{"compound": "ZrInBa2O6", "space_group": "Fm-3m, no. 225", "method": "r2SCAN meta-GGA", "plasma frequency [eV]": 2.09, "rms Fermi velocity [×10⁵ m/s]": 2.12, "resistivity times mean free path [×10⁻¹⁶ Ω m²]": 25.1, "spin polarisation of current [%]": -100}
{"compound": "Pd12ZrLa3", "space_group": "P4/mmm, no. 123", "method": "r2SCAN meta-GGA", "plasma frequency [eV]": 3.81, "rms Fermi velocity [×10⁵ m/s]": 6.71, "resistivity times mean free path [×10⁻¹⁶ Ω m²]": 24.5, "lowest plasma frequency [eV]": 3.79, "highest plasma frequency [eV]": 3.84, "resistivity times mean free path along best axis [×10⁻¹⁶ Ω m²]": 23.3}
{"compound": "SnGa2Au5La", "space_group": "P4/mmm, no. 123", "method": "r2SCAN meta-GGA", "plasma frequency [eV]": 5.28, "rms Fermi velocity [×10⁵ m/s]": 7.49, "resistivity times mean free path [×10⁻¹⁶ Ω m²]": 14.1, "lowest plasma frequency [eV]": 4.73, "highest plasma frequency [eV]": 5.54, "resistivity times mean free path along best axis [×10⁻¹⁶ Ω m²]": 13.3}
{"compound": "Au11BaSi", "space_group": "C2/m, no. 12", "method": "r2SCAN meta-GGA", "plasma frequency [eV]": 4.13, "rms Fermi velocity [×10⁵ m/s]": 7.14, "resistivity times mean free path [×10⁻¹⁶ Ω m²]": 21.6, "lowest plasma frequency [eV]": 3.85, "highest plasma frequency [eV]": 4.35, "resistivity times mean free path along best axis [×10⁻¹⁶ Ω m²]": 19.7}
{"compound": "ZnNaRb2F6", "space_group": "Fm-3m, no. 225", "method": "r2SCAN meta-GGA", "plasma frequency [eV]": 0.71, "rms Fermi velocity [×10⁵ m/s]": 0.62, "resistivity times mean free path [×10⁻¹⁶ Ω m²]": 72.6, "spin polarisation of current [%]": -100}
{"compound": "CoLa2", "space_group": "Pnma, no. 62", "method": "r2SCAN meta-GGA", "plasma frequency [eV]": 2.81, "rms Fermi velocity [×10⁵ m/s]": 3.04, "resistivity times mean free path [×10⁻¹⁶ Ω m²]": 20.4, "lowest plasma frequency [eV]": 2.70, "highest plasma frequency [eV]": 2.89, "resistivity times mean free path along best axis [×10⁻¹⁶ Ω m²]": 18.8}
{"compound": "IrRu4Ni", "space_group": "Amm2, no. 38", "method": "r2SCAN meta-GGA", "plasma frequency [eV]": 5.45, "rms Fermi velocity [×10⁵ m/s]": 4.36, "resistivity times mean free path [×10⁻¹⁶ Ω m²]": 7.74, "lowest plasma frequency [eV]": 3.68, "highest plasma frequency [eV]": 6.40, "resistivity times mean free path along best axis [×10⁻¹⁶ Ω m²]": 6.05}
{"compound": "LaPdCu", "space_group": "P-6m2", "method": "r2SCAN meta-GGA", "plasma frequency [eV]": 4.06, "rms Fermi velocity [×10⁵ m/s]": 4.89, "resistivity times mean free path [×10⁻¹⁶ Ω m²]": 15.9, "lowest plasma frequency [eV]": 3.43, "highest plasma frequency [eV]": 4.34, "resistivity times mean free path along best axis [×10⁻¹⁶ Ω m²]": 13.9}